Computed values

According to vdW-DF, trigonal HfTaSe3Te (P3m1, trigonal) has a DOS near EF (about ±0.2 eV) of 0.490 states/eV per atom.
According to WC, tetragonal Mg2CuO2Cl2 (I4/mmm, tetragonal) has a DOS near EF (about ±0.2 eV) of 0.126 states/eV per atom.